Calculated properties

When an O atom (bonded to 2 In and 1 Zn; to 3 In and 1 Zn without the defect; 2.09 Å from the defect) at an O vacancy (charge +2; the missing O was bonded to 3 In and 1 Zn; nearest metals In at 2.1 Å, Zn at 2.5 Å, In at 2.6 Å, In at 2.6 Å and In at 3.5 Å) in amorphous indium zinc oxide with an atomic In:Zn ratio of 1:1 is calculated with HSE06 on r²SCAN geometries (remark: such values missed their lab check; a learned potential made the glass; includes a lasting rearrangement of the glass), the ¹⁷O NMR quadrupolar coupling parameter C_Q is 4.91 MHz. When an O atom (bonded to 2 Ga and 1 Zn; 3.42 Å from the defect) at interstitial H (charge +1; as a hydroxyl; nearest metals Ga at 2.6 Å, In at 2.6 Å, Zn at 2.6 Å, Zn at 2.9 Å and Ga at 3.2 Å) in InGaZnO4 in the amorphous phase is calculated with LAK on r²SCAN geometries (remark: such values missed their lab check; a learned potential made the glass; includes a lasting rearrangement of the glass), the ¹⁷O NMR quadrupolar coupling parameter C_Q is 4.72 MHz.